Compound, Symmetry, System, Theory, Remark, Result
monoclinic WO2(TeO3), "Cc, No. 9", free holes, HSE06 with spin–orbit coupling, -, S at carrier concentration 1e+18 cm⁻³ and T = 600 K 685 μV/K; S at carrier concentration 1e+19 cm⁻³ and T = 600 K 487 μV/K; S at carrier concentration 1e+20 cm⁻³ and T = 600 K 294 μV/K; S at carrier concentration 1e+21 cm⁻³ and T = 600 K 126 μV/K
tetragonal Ca4Sb2Te, "I-42d, No. 122", free holes, r2SCAN with spin–orbit coupling, -, S at carrier concentration 1e+18 cm⁻³ and T = 600 K 495 μV/K; S at carrier concentration 1e+19 cm⁻³ and T = 600 K 303 μV/K; S at carrier concentration 1e+20 cm⁻³ and T = 600 K 144 μV/K; S at carrier concentration 1e+21 cm⁻³ and T = 600 K 41 μV/K
Ca5Al6O14, Cmc21, holes, HSE06 with spin–orbit coupling, "The holes are so heavy that they may hop rather than move in bands, which the calculation assumes", S at carrier concentration 1e+18 cm⁻³ and T = 600 K 815 μV/K; S at carrier concentration 1e+19 cm⁻³ and T = 600 K 616 μV/K; S at carrier concentration 1e+20 cm⁻³ and T = 600 K 418 μV/K; S at carrier concentration 1e+21 cm⁻³ and T = 600 K 222 μV/K
4H-ZnSe, -, free holes, r2SCAN with spin–orbit coupling, -, S at carrier concentration 1e+18 cm⁻³ and T = 600 K 594 μV/K; S at carrier concentration 1e+19 cm⁻³ and T = 600 K 397 μV/K; S at carrier concentration 1e+20 cm⁻³ and T = 600 K 207 μV/K; S at carrier concentration 1e+21 cm⁻³ and T = 600 K 70 μV/K
orthorhombic potassium copper niobium selenide K2CuNbSe4, "Fddd, No. 70", free holes, HSE06 with spin–orbit coupling, -, S at carrier concentration 1e+18 cm⁻³ and T = 600 K 725 μV/K; S at carrier concentration 1e+19 cm⁻³ and T = 600 K 527 μV/K; S at carrier concentration 1e+20 cm⁻³ and T = 600 K 330 μV/K; S at carrier concentration 1e+21 cm⁻³ and T = 600 K 153 μV/K
BaMg(SO4)2, R-3, electrons, r2SCAN with spin–orbit coupling, -, S at carrier concentration 1e+18 cm⁻³ and T = 600 K -498 μV/K; S at carrier concentration 1e+19 cm⁻³ and T = 600 K -303 μV/K; S at carrier concentration 1e+20 cm⁻³ and T = 600 K -134 μV/K; S at carrier concentration 1e+21 cm⁻³ and T = 600 K -81 μV/K
monoclinic BaSn2O2(OH)2, "P21/m, No. 11", n-type carriers, r2SCAN with spin–orbit coupling, -, S at carrier concentration 1e+18 cm⁻³ and T = 600 K -629 μV/K; S at carrier concentration 1e+19 cm⁻³ and T = 600 K -431 μV/K; S at carrier concentration 1e+20 cm⁻³ and T = 600 K -240 μV/K; S at carrier concentration 1e+21 cm⁻³ and T = 600 K -91 μV/K
trigonal AlGeO3, "P-31m, No. 162", n-type carriers, HSE06 with spin–orbit coupling, -, S at carrier concentration 1e+18 cm⁻³ and T = 600 K -475 μV/K; S at carrier concentration 1e+19 cm⁻³ and T = 600 K -280 μV/K; S at carrier concentration 1e+20 cm⁻³ and T = 600 K -112 μV/K
orthorhombic Ag3TaSe2S2, "Cmm2, No. 35", n-type carriers, HSE06 with spin–orbit coupling, -, S at carrier concentration 1e+18 cm⁻³ and T = 600 K -699 μV/K; S at carrier concentration 1e+19 cm⁻³ and T = 600 K -501 μV/K; S at carrier concentration 1e+20 cm⁻³ and T = 600 K -305 μV/K; S at carrier concentration 1e+21 cm⁻³ and T = 600 K -116 μV/K
orthorhombic LaScO3, Pnma, electrons, r2SCAN with spin–orbit coupling, -, S at carrier concentration 1e+18 cm⁻³ and T = 600 K -649 μV/K; S at carrier concentration 1e+19 cm⁻³ and T = 600 K -451 μV/K; S at carrier concentration 1e+20 cm⁻³ and T = 600 K -261 μV/K; S at carrier concentration 1e+21 cm⁻³ and T = 600 K -122 μV/K
orthorhombic indium gallium oxide In3GaO6, "Cmc21, No. 36", n-type carriers, r2SCAN with spin–orbit coupling, -, S at carrier concentration 1e+18 cm⁻³ and T = 600 K -376 μV/K; S at carrier concentration 1e+19 cm⁻³ and T = 600 K -189 μV/K; S at carrier concentration 1e+20 cm⁻³ and T = 600 K -59 μV/K
InF, P4/nmm, holes, r2SCAN with spin–orbit coupling, "The undoped crystal's own electrons and holes change the coefficient by 10 μV/K or more up to 10²¹ per cm³ at 300 K, up to 10²¹ at 600 K and up to 10²¹ at 900 K, and the second set's often at heavier doping and lower temperature too. Those values, of which some even have their sign reversed, hang on the overlap, and on giving electrons and holes the same relaxation time. r2SCAN can close a real gap. HSE06 gives these bands no gap", S at carrier concentration 1e+18 cm⁻³ and T = 600 K -14 μV/K; S at carrier concentration 1e+19 cm⁻³ and T = 600 K -14 μV/K; S at carrier concentration 1e+20 cm⁻³ and T = 600 K -14 μV/K; S at carrier concentration 1e+21 cm⁻³ and T = 600 K -4 μV/K
monoclinic Al4SiO8, "C2/m, No. 12", free holes, r2SCAN with spin–orbit coupling, "The holes are so heavy that they may hop rather than move in bands, which the calculation assumes", S at carrier concentration 1e+18 cm⁻³ and T = 600 K 773 μV/K; S at carrier concentration 1e+19 cm⁻³ and T = 600 K 574 μV/K; S at carrier concentration 1e+20 cm⁻³ and T = 600 K 376 μV/K; S at carrier concentration 1e+21 cm⁻³ and T = 600 K 180 μV/K
CdIn2GeN4, I-42m, electrons, HSE06 with spin–orbit coupling, -, S at carrier concentration 1e+18 cm⁻³ and T = 600 K -311 μV/K; S at carrier concentration 1e+19 cm⁻³ and T = 600 K -137 μV/K; S at carrier concentration 1e+20 cm⁻³ and T = 600 K -43 μV/K
CdZnGe2P4, I-4, holes, r2SCAN with spin–orbit coupling, -, S at carrier concentration 1e+18 cm⁻³ and T = 600 K 630 μV/K; S at carrier concentration 1e+19 cm⁻³ and T = 600 K 433 μV/K; S at carrier concentration 1e+20 cm⁻³ and T = 600 K 245 μV/K; S at carrier concentration 1e+21 cm⁻³ and T = 600 K 94 μV/K
tetragonal BaMg2Pb2 intermetallic, "P4/nmm, No. 129", n-type carriers, r2SCAN with spin–orbit coupling, "The undoped crystal's own electrons and holes change the coefficient by 10 μV/K or more up to 10²⁰ per cm³ at 300 K, up to 10²¹ at 600 K and up to 10²¹ at 900 K, and the second set's often at heavier doping and lower temperature too. Those values hang on the overlap, and on giving electrons and holes the same relaxation time. r2SCAN can close a real gap. HSE06 gives these bands no gap", S at carrier concentration 1e+18 cm⁻³ and T = 600 K -36 μV/K; S at carrier concentration 1e+19 cm⁻³ and T = 600 K -36 μV/K; S at carrier concentration 1e+20 cm⁻³ and T = 600 K -32 μV/K; S at carrier concentration 1e+21 cm⁻³ and T = 600 K -7 μV/K